Li2TaNbO6 (R3) (+2.4% biaxial strain in the (0001) plane, other dimensions held) was studied in DFT-LDA, where its mean electron effective mass equals 1.24 electron masses. Within rSCAN, KSr2AsI2 (P-6m2) is found to have a mean electron effective mass of 0.26 electron masses. Within GGA-PBEsol, PbSnTi2O6 (P4/mmm) (remark: doubtful) is found to have a mean electron effective mass of 0.64 electron masses. Within vdW-DF-cx, ZnCd3Te2Se2 (#38) (-2.4% [001] uniaxial strain) is found to have a mean electron effective mass of 0.07 electron masses.